HSE06 gives Al2O3/GaN(0001) with N_O near the interface (amorphous Al2O3 side of interface 1, 1.1 Å in, GaN Ga face (0001), bonded to 2 Al + 1 Ga) (remark: one site in one model; this method missed its lab check) a Fermi level position above the GaN VBM where the stable charge state changes between 0 and -1 of 1.63 eV, a (0/-1) charge transition level below the CBM of GaN of 1.58 eV, a 0/-1 CTL referenced to the VBM of amorphous Al2O3 of 2.17 eV and a trap depth below the conduction band of amorphous Al2O3, 0/-1 transition of 3.27 eV. TASK predicts that Ga vacancy near the interface of coherently strained Al0.5Ga0.5N on GaN(0001) (1.0 Å deep in GaN from interface 1, the Ga-polar (0001) face of GaN in contact with Al0.5Ga0.5N, 4-fold N coordinated) (remark: one site in one model; one charge is only metastable; the defect moves or rebonds away from this site; a broken-symmetry spin state; the same calculation in HSE06 missed its lab check) has a Fermi level position above the GaN VBM where the stable charge state changes between +2 and +1 of -0.39 eV. TASK predicts that an N dangling bond backed by three Ga, with the N replaced by S, near the Si3N4/polar GaN interfaces (d = 1.0 Å into GaN, interface 2: N-polar GaN(000-1)/Si3N4) (remark: one site in one model; the carrier is trapped on other atoms nearby; the same calculation in HSE06 missed its lab check) has a Fermi level position above the GaN VBM where the stable charge state changes between +2 and +1 of 0.08 eV. HISS predicts that interstitial H in the near-interface region of the Al2SiO5/GaN(0001) system (in GaN, 3.9 Å from the Ga-face GaN(0001)/Al2SiO5 interface (no. 1), bonded to 1 N for q = +1 and 3 Ga for q = -1) (remark: one site in one model; a metastable level in HSE06; the H stays a proton, with its electrons on the stack's own atoms; its depth differs with its charge; the same calculation in HSE06 missed its lab check) has a Fermi level position above the GaN VBM where the stable charge state changes between 0 and -1 of 2.66 eV. HSE06 gives a Ga dangling bond with three N back-bonds and added NH2 near the SiO2 interface on the polar faces of GaN (d = 0.6 Å into GaN, interface 1: Ga-polar GaN(0001)/SiO2) (remark: one site in one model; a lower structure may be missing; the passivant also bonds to other atoms; its depth differs with its charge; this method missed its lab check) a Fermi level position above the GaN VBM where the stable charge state changes between +2 and 0 of 0.67 eV. HISS gives a Ga vacancy near the interface between HfO2 and GaN(0001) (6.1 Å deep in GaN from interface 1, the Ga-polar (0001) face of GaN in contact with HfO2, 4-fold N coordinated) (remark: one site in one model; a metastable level in HSE06; a broken-symmetry spin state; the same calculation in HSE06 missed its lab check) a Fermi level position above the GaN VBM where the stable charge state changes between +1 and 0 of 1.26 eV.